Simulation summary

compound	space group	system	functional	remark	result
SiF2N(CH3)2* → N(CH3)2* + SiF2* on Si-terminated RhSi(011) (MnP-type, b < a < c)	-	-	RPBE//rev-vdW-DF2	not checked against measurements	reaction energy relative to isolated adsorbed species, without coadsorbate interactions 0.19 eV
HF* dissociation to F* and H* on the Co(0001) surface	-	-	r2SCAN+rVV10//rev-vdW-DF2	the same calculation in rev-vdW-DF2 missed its lab check	E_a from the adsorbed reactant 0.47 eV; saddle-point energy with respect to the gaseous reactant 0.25 eV
gaseous c-Si5H10⁺	-	doublet, cation of: cyclopentasilane	ωB97X-D3(BJ)	-	smallest silicon-hydrogen bond distance 1.478 angstrom; max. Si-H bond distance 1.491 angstrom; shortest distance between two bonded silicon atoms 2.328 angstrom; longest Si–Si bond 2.445 angstrom
Pd2Si	P-62m	O trapped at a vacancy of Pd, lowest-energy Pd site, O coordinated by 2 Si, vacancy formation energy included, O referenced to O2 gas and Pd to the pure element	r²SCAN	not checked against measurements; the whole cell distorts, so it may depend much on the cell's size	E_sol (no ZPE) -0.15 eV; dissolution energy including zero-point vibrational energy -0.13 eV
NH2 adsorbed on Mo(110) precovered with 4.5 N(CH3)2 per nm²	-	1.12 nm² cell	rev-vdW-DF2	the layer rearranges into a higher form than its reference, and a lower one may exist	shortest adsorbate-to-substrate N–Mo bond distance 2.17 angstrom; r(N–H) within the adsorbate 1.02 angstrom
low-density amorphous structure of InGaZnO4 at 5.53 grams per cubic centimetre	-	O atom (bonded to 2 In and 1 Ga; 2.93 Å from the defect) at an O vacancy holding one H (charge -1; as H on metal; the missing O was bonded to 2 In and 1 Zn; nearest metals Zn at 1.7 Å, In at 1.7 Å, In at 2.3 Å, Zn at 3.2 Å and In at 3.3 Å)	r²SCAN	such values missed their lab check; a learned potential made the glass; metals trap two of the electrons, and in HSE06 such forms are almost never as stable as charge +1	¹⁷O quadrupole coupling C_Q (eQV_zz/h) 4.19 MHz; EFG asymmetry parameter η 0.23
the aqueous oxidation of the Ge-Si bond of Ge(OH)2F-SiH3 (a cluster model of SiGe) by H2O2	-	3 further explicit waters, etchant at 1 mol/L, multistep oxidation	LC-ωPBE-D3(BJ)/SMD//B3LYP-D4	this method missed its lab check; no saddle was found, so a constrained structure stands in for it	Gibbs free energy of the first transition state (Si-O bond formation) relative to the separated reactants at 25 °C 34.1 kJ mol⁻¹
atomic F adsorbed on GaAs(100)-(2×2), ending in As-S pairs	-	0.78/nm² coverage	r2SCAN+rVV10	a bond of the surface opens	energy cost of deforming the surface to its adsorbed geometry 1.31 eV; adsorbate-surface interaction energy E_int at the adsorbed geometry -4.56 eV; change in nonlocal dispersion energy on adsorption -0.05 eV; adsorption-induced change in zero-point energy 0.05 eV; maximum adsorbate vibrational wavenumber (harmonic approximation) 555 1/cm
reaction Al(dmap)Cl* → Al(dmap)* + Cl* on Al/Ni-terminated NiAl(110)	-	dmap: 1-dimethylamino-2-propoxide	harmonic transition-state theory on rev-vdW-DF2	this method missed its lab check on barriers	log10(k_f/s⁻¹) at 200 °C 4.4; log10(k_f/s⁻¹) at 300 °C 6.2; log10(k_f/s⁻¹) at 400 °C 7.4
bare a-Al2O3	-	ligand transfer O* + CCl4 → O-CCl3* + Cl*, which hands Cl to a top Al atom (originally bonded to 3 O), lateral cell area of 1.11 nm²	rev-vdW-DF2//r2SCAN+rVV10	not checked against measurements; one patch of a glass that a learned potential made	activation barrier relative to the adsorbed state 0.46 eV; transition-state energy relative to the separated reactants -0.12 eV; E_a,rev 2.07 eV; effective activation energy E_a,eff (largest uphill climb from any state to a later one) 0.46 eV
bare Ru(0001) versus amorphous HfO2 with 6.7 OH per nm²	-	initial uptake of tetrakis(dimethylamido)hafnium after the inhibitor butylamine (100 Pa; a layer with a one-molecule gap in each cell wherever it stays), precursor at 10 Pa	transition-state theory on rev-vdW-DF2//r2SCAN+rVV10 (no better than guessing on published processes)	this method missed its lab check on sticking probabilities; first steps on ideal surfaces, not a film's selectivity; one patch of a glass that a learned potential made; this approach missed its lab check on selectivity	log10 of the uptake rate ratio of Ru(0001) to HfO2 at 150 °C 0.0
freestanding ZrO2 membrane with (100) faces and 8 cation layers, derived from the tetragonal P42/nmc polymorph	-	top and bottom surfaces each with 1 H2O added per 37 Å², Miller indices of the 3.6 × 3.6 × 5.2 Å cell	one-shot HSE06 on r2SCAN+rVV10 orbitals and geometries	not checked against measurements; it may have no barrier to the lower form; sensitive to the arrangement of H; only metastable; the k-mesh can miss a band edge	energy from the valence band maximum to the vacuum level (average of both surfaces) 7.42 eV; mean of the top- and bottom-surface EAs 1.69 eV; calculated band gap (counting any surface states) 5.72 eV
cyclo[CH(SiH2)CHCHCHCH] adsorbate on the Si-terminated (110) surface of Mo5Si3	-	-	optB88-vdW//rev-vdW-DF2	the same calculation in rev-vdW-DF2 missed its lab check	formation energy (gas-phase references: SiH4, CH4, H2) 3.94 eV
L21 YPd2In	-	at the r2SCAN equilibrium geometry	r2SCAN + Boltzmann transport with a constant relaxation time	this method missed its lab check on Hall coefficients for a constant mean free path; the lattice has imaginary phonons at 295 K in one or more functionals; the mean Hall coefficient's sign depends on the scattering that is assumed	ordinary R_H at 295 K (low-field limit, negative if electron-like) -0.001 ×10⁻¹⁰ m³/C
4-layer stack of H-MoTe2 in AbA CaC AbA BcB stacking	-	stacking written from the bottom layer up, anion sites capitalized	rev-vdW-DF2	not checked against measurements	calculated band gap 0.84 eV
hydroxylated α-cristobalite SiO2(101) (single silanols, 4.9 OH/nm²)	-	C atom (in C8H19HfN2; bonded to H, N, C and Hf) of the adsorbed product of the step O-Hf(NEt2)3* → O-Hf(NEt2)(NEtCHMe)* + HNEt2 (earlier: Hf(NEt2)4 binds at O-H and loses NEt2 as HNEt2), adsorption density 0.61 nm⁻²	r2SCAN ΔSCF on r2SCAN+rVV10 geometries	not checked against measurements; the product may have lower forms	core-level C 1s binding-energy shift (relative to C bonded to 2 H, N and C in gaseous Hf(NEt2)4) -1.83 eV; initial-state part of the C 1s shift (relative to C bonded to 2 H, N and C in gaseous Hf(NEt2)4) -0.83 eV; final-state (screening) part of the C 1s shift (relative to C bonded to 2 H, N and C in gaseous Hf(NEt2)4) -1.00 eV
HF on clean C54-TiSi2(001)	-	associative (non-dissociative) adsorption at 0.64 nm⁻²	r2SCAN+rVV10	the thin slab distorts; the surface is metastable, as it has a lower form	net Bader charge of the adsorbate -0.13 e; change in work function on adsorption (ΔΦ) 0.04 eV
TiO2:Al (rutile, 4 Al_Ti + 2 V_O in 12 f.u.)	-	lowest arrangement found, stress-free, space group Pmma, the ideal rutile cell's axes a ≤ b	PBEsol on r2SCAN+rVV10 geometries	not checked against measurements	site-averaged aa component of the Ti Born effective charge tensor 4.77 e; mean Born effective charge Z*_bb of Ti 4.77 e; Born effective charge along c averaged over all Ti ions 6.25 e; site-averaged aa component of the Al Born effective charge tensor 3.50 e; mean Born effective charge Z*_bb of Al 3.50 e; Born effective charge along c averaged over all Al ions 3.24 e
bare, unpassivated (100) MgO	-	-	PBEsol ΔSCF on r2SCAN+rVV10 geometries	its calibration, in a metal, may not carry over	binding energy E_b of the 2p3/2 level of interior magnesium approximately 2 Å deep (with respect to the vacuum level, aligned to one measured peak) 53.01 eV
a-Si3N4 slab terminated by NH2 (4.3 nm⁻²) and NH (4.3 nm⁻²)	-	reaction Mo(CO)6 → MoC6O6(NH2)* (in which the surface's Si-N bond parts, with what it took from the surface in brackets) at a full inhibitor layer of benzenethiol (bound by PhSH + NH2* → C6H5S* + NH3; 3.4 per nm²), lateral cell area: 1.16 nm²	HSE06-D3(BJ)//r2SCAN+rVV10	not checked against measurements; its edge-sharing tetrahedra may be unusually reactive; one patch of a glass that a learned potential made; the slab has a lower form	transition-state energy relative to the separated reactants 2.49 eV; activation energy from the adsorbed state 2.99 eV; change in transition-state energy due to the inhibitor (inhibited − uninhibited, most favorable site on each) 1.61 eV; reaction energy to the adsorbed products, relative to the separated reactants 0.81 eV
wurtzite Al0.67Sc0.33N with 18.8% Zn on the cation sublattice compensated by V_N on 6.25% of N sites	-	σ = 0, monodomain, single SQS configuration, Al23Sc16Zn9N45	LDA	the same calculation in r2SCAN+rVV10 missed its lab check	piezoelectric charge coefficient (d33) 38.1 pm/V; piezoelectric charge coefficient (d31) -13.0 pm/V; piezoelectric charge coefficient (d15) -2.0 pm/V; thin-film piezoelectric coefficient d33,f along c, substrate-clamped 17.38 pm/V
Ge(100)-(2×1):Cl with one Cl on each dimer atom	-	etch step (*Ge)GeCl3 + Cl2(g) → *GeCl + GeCl4(g) (Cl2 breaking the last Ge-Ge back bond; once the site has reacted with 2 Cl2), lateral cell area of 1.28 nm²	HSE06-D3(BJ)//r2SCAN+rVV10	not checked against measurements; includes the strain of a crowded layer	reaction energy ΔE = E(separated products) − E(separated reactants) -2.92 eV
amorphous Ga-Zn mixed oxide with a molar Ga-to-Zn ratio of 2:1	-	O atom (bonded to 3 Ga; 3.50 Å from the defect) at interstitial H (charge +1; as a hydroxyl; nearest metals Ga at 2.4 Å, Zn at 2.5 Å, Ga at 2.7 Å, Ga at 2.8 Å and Zn at 2.8 Å)	r²SCAN	not checked against measurements; a learned potential made the glass; without the cell's charged background, about 0.2 eV higher per unit of positive charge; with the core hole its sign may differ	initial-state O 1s core-level binding energy shift relative to the O average in the defect-free film 0.23 eV; O 1s binding energy shift in the initial-state approximation, relative to the same atom without the defect 0.22 eV
reaction intermediate of TaCl5 + AlI3 → TaCl4I + AlClI2 (ligand exchange, gas phase)	-	singlet state, after bond formation but before bond cleavage	PBE0-D3(BJ)//ωB97X-D3(BJ)	not checked against measurements	H(298 K) − ΣH(free reactants, 298 K) -88.5 kJ mol⁻¹